DFT results

formula & symmetry & measured & functional & result \\
\hline
HfSnS3Se & Cm & - & HSE06+D3(BJ) & calculated smallest direct gap 1.179 eV \\
CuAu-I ordered InGaAs$_2$ & - & Ga0.5In0.5As (alloy, F-43m): band gap 0.81 eV & GW (G0W0 from HSE06) & calculated smallest direct gap 0.871 eV; median energy of the optical transitions 4.584 eV \\